{"compound": "a free-standing (111) film of 6 cation layers cut from monoclinic (P21/c) Hf0.5Zr0.5O2", "system": "Hf and Zr in alternate planes, bare, doped with 2 N for O and 1 O vacancy per 49 Å² cell, dopants in the outermost cation layer", "method": "r²SCAN+rVV10", "remark": "this method missed its lab check", "segregation energy relative to dopants at the film center (negative when segregation is favored) [eV per N]": -0.599}